At the DFT-r2SCAN level, TaWCo$_{4}$B$_{2}$ (space group No. 38) shows a bulk elastic modulus of 280 GPa.